{"formula": "Nb2O5", "sg": "Cmmm", "case": "no spin", "expt.": "Nb2O5 (phase not stated): formation enthalpy -462.96 kcal/mol (298 K)", "xc": "r²SCAN", "enthalpy of formation [eV per atom]": -2.86}
{"formula": "rutile NiF2", "expt.": "formation enthalpy -651.4 kJ/mol (298 K)", "xc": "PBE", "enthalpy of formation [eV per atom]": -1.71}